Calculations on the yttrium iron boride YFe4B (P6/mmm, no. 191) with r2SCAN yield a bulk modulus B_0 of 149 GPa.